{"formula": "GaAs (001)/Co2Si interface", "xc": "r²SCAN with HSE06 band edges", "remark": "this method failed a lab check: a barrier's change between two contacts on one III–V crystal; this method failed a lab check: a barrier's change between two nitrides or other such compounds on Si or Ge", "electron barrier [eV]": 0.70, "hole barrier [eV]": 0.53}
{"formula": "Fm-3m ErAs(100) on Amm2 KNbO3(100)", "xc": "r²SCAN+rVV10 with HSE06 band edges", "remark": "this method failed a lab check: a barrier's change between two metals on one substrate; 4f levels left out", "electron barrier [eV]": -0.02, "hole barrier [eV]": 3.31}
{"formula": "Si (001)/ZrH interface", "xc": "r²SCAN with HSE06 band edges", "remark": "this method failed its lab check", "electron barrier [eV]": 0.28, "hole barrier [eV]": 0.84}
{"formula": "Ga in place of Si at the interface of NiSi(010) on Si(001)", "case": "1.69×10¹⁴ per cm²", "xc": "DFT (r2SCAN)", "remark": "an idealized interface; this method failed its lab check", "electron barrier [eV]": 0.54, "hole barrier [eV]": 0.24}
{"formula": "Mo5Si3 (110)/cubic C (110) interface", "xc": "r²SCAN+rVV10 with HSE06 band edges", "remark": "this method failed a lab check: a barrier's change between two metals on one substrate", "electron barrier [eV]": 4.20, "hole barrier [eV]": 1.10}
{"formula": "Pm-3m LaSn3(111) on P-3m1 Ag2BaS2(0001)", "xc": "r²SCAN+rVV10 with HSE06 band edges", "remark": "this method failed a lab check: a barrier's change between two metals on one substrate", "electron barrier [eV]": 0.47, "hole barrier [eV]": 1.52}
{"formula": "GaSb (001)/Mo5Si3 interface", "xc": "r²SCAN with HSE06 band edges", "remark": "this method failed its lab check", "electron barrier [eV]": 0.39, "hole barrier [eV]": 0.15}
{"formula": "BaNb7O9 (001)/NbBO4 (110) interface", "xc": "r²SCAN+rVV10 with HSE06 band edges", "remark": "this method failed a lab check: a barrier's change between two metals on one substrate", "electron barrier [eV]": 0.37, "hole barrier [eV]": 3.93}
{"formula": "TiIr3 (100)/MgO (100) interface", "xc": "r²SCAN+rVV10 with HSE06 band edges", "remark": "this method failed a lab check: a barrier's change between two metals on one substrate", "electron barrier [eV]": 3.78, "hole barrier [eV]": 2.92}
{"formula": "InAs (001)/TiAl2 interface", "xc": "r²SCAN with HSE06 band edges", "remark": "this method failed its lab check", "electron barrier [eV]": -0.44, "hole barrier [eV]": 0.69}
{"formula": "Ti2AlN (0001)/La2SiO5 (010) interface", "xc": "r²SCAN+rVV10 with HSE06 band edges", "remark": "this method failed a lab check: a barrier's change between two metals on one substrate", "electron barrier [eV]": 1.70, "hole barrier [eV]": 4.54}
{"formula": "P-3m1 PtSe2(0001) on P42/nmc HfO2(101)", "xc": "r²SCAN+rVV10 with HSE06 band edges", "remark": "this method failed a lab check: a barrier's change between two metals on one substrate", "electron barrier [eV]": 3.39, "hole barrier [eV]": 2.91}
{"formula": "amorphous Zr1O1.71N0.19 on GaAs", "xc": "r²SCAN with hybrid band edges", "remark": "a learned potential made the glass; this method failed its lab check", "electron barrier [eV]": 1.154, "hole barrier [eV]": 2.352}
{"formula": "bcc W (110)/AgGaS2 (110) interface", "xc": "r²SCAN+rVV10 with HSE06 band edges", "remark": "this method failed a lab check: a barrier's change between two metals on one substrate", "electron barrier [eV]": 0.19, "hole barrier [eV]": 2.08}
{"formula": "Ti on GaP(001)", "measured": "Ti on GaP: Schottky barrier for electrons = 1.12 eV (300 K), Schottky barrier for holes = 1.03 eV ((110) face, laterally homogeneous, image-force corrected, I/V)", "xc": "r²SCAN with HSE06 band edges", "remark": "this method failed a lab check: a barrier's change between two contacts on one III–V crystal; this method failed a lab check: a barrier's change between two nitrides or other such compounds on Si or Ge", "electron barrier [eV]": 1.06, "hole barrier [eV]": 1.18}
{"formula": "Fe3Si on SiGe(001)", "xc": "r²SCAN with HSE06 band edges", "electron barrier [eV]": 0.90, "hole barrier [eV]": 0.13}